First-principles data

## cobalt silicide (CoSi), film with its surfaces parallel to the (001) planes, around 9 angstroms thick, outermost cobalt swapped out for nickel
DFT (PBE) results
electronic density of states near the Fermi level (within about 0.2 eV): 0.468 states/eV per atom

## (001)-oriented CrB-type BaPb surface, film 9.6 angstroms in thickness
DFT (PBEsol) results
electronic density of states near the Fermi level (within about 0.2 eV): 0.942 states/eV per atom

## α′-Ag3In [Pm-3m], (111) surface, 9.6 Å film
DFT (PBEsol) results
remark: doubtful
electronic density of states near the Fermi level (within about 0.2 eV): 0.404 states/eV per atom

## intermetallic WIr, film with its surfaces parallel to the (100) planes, thickness ≈ 11 Å
DFT-LDA results
electronic density of states near the Fermi level (within about 0.2 eV): 0.720 states/eV per atom

## TiSnSSe3 [Pm], sheet, 2 layers
LDA (VWN) results
electronic density of states near the Fermi level (within about 0.2 eV): 0.221 states/eV per atom

## PtCu3 [C2/m], (010) surface, 8.1 Å film
DFT (PBEsol) results
electronic density of states near the Fermi level (within about 0.2 eV): 0.343 states/eV per atom

## tetragonal niobium tungsten chromium nitride (Nb₂WCrN₂) [P4mm], (110) slab, film 6.5 angstroms in thickness
DFT (r2SCAN) results
remark: doubtful
electronic density of states near the Fermi level (within about 0.2 eV): 0.482 states/eV per atom

## Ni2MgSn [Fm-3m], (110) surface, 10.8 Å film
PBE+rVV10L results
electronic density of states near the Fermi level (within about 0.2 eV): 0.553 states/eV per atom

## (111)-oriented cubic Mo surface [Im3̄m], film 6.3 angstroms in thickness
DFT (PBE) results
electronic density of states near the Fermi level (within about 0.2 eV): 1.067 states/eV per atom

## tetragonal Fe₂PBr [P4mm], atomically thin sheet, 1L
PBE+rVV10L results
electronic density of states near the Fermi level (within about 0.2 eV): 0.619 states/eV per atom
electron spin polarization in an energy window around EF: -1.68 %
maximum atom-resolved spin moment: 2.378 μ_B

## cubic Fe [Fm3̄m]
DFT (PBEsol) results
remark: doubtful
electronic density of states near the Fermi level (within about 0.2 eV): 1.626 states/eV per atom
Fermi-surface average of vF: 3.750 10⁵ m/s

## TiMoN [I41md], (110) surface, 7.4 Å film
DFT (PBE) results
electronic density of states near the Fermi level (within about 0.2 eV): 0.836 states/eV per atom

## (001)-oriented orthorhombic NbPS surface [Immm], film 17.9 angstroms in thickness
r²SCAN+rVV10 results
electronic density of states near the Fermi level (within about 0.2 eV): 0.392 states/eV per atom

## Ru, film with its surfaces parallel to the (101̄0) planes, around 9 angstroms thick, outermost ruthenium swapped out for cobalt
DFT (PBE) results
electronic density of states near the Fermi level (within about 0.2 eV): 1.269 states/eV per atom
electron spin polarization in an energy window around EF: -1.63 %
maximum atom-resolved spin moment: 1.715 μ_B

## B20 PtGa
DFT (PBE) results
electronic density of states near the Fermi level (within about 0.2 eV): 0.212 states/eV per atom

## orthorhombic intermetallic GaAl [Aem2]
DFT (PBEsol) results
electronic density of states near the Fermi level (within about 0.2 eV): 0.170 states/eV per atom